At the r2SCAN+rVV10 on rescaled r2SCAN geometries level, the bound Br–vacancy pair, with the vacancy on the Ti site, in pentatitanium trisilicide (P6_3/mcm) (energetically preferred Ti site, 5 Ti and 3 Si in the coordination shell of Br) (remark: not checked against measurements; includes the vacancy's move to another kind of site) shows an interstitial Br–vacancy binding energy without zero-point correction (positive = attractive) of 0.34 eV and an Eb(Br–vacancy) for interstitial Br (positive = bound, incl. r²SCAN ZPE) of 0.35 eV.